DFT results

| Compound | Method | Closest Ir contact distance at the base of the step [Å] | Bader charge at the foot of the step [e] | Magnitude of the Hirshfeld-partitioned spin moment at the step foot [μB] |
|---|---|---|---|---|
| a single Bi adatom at a B step (with a triangular microfacet) of Ir(111) | r²SCAN+rVV10 | 2.85 | 0.58 | 0.00 |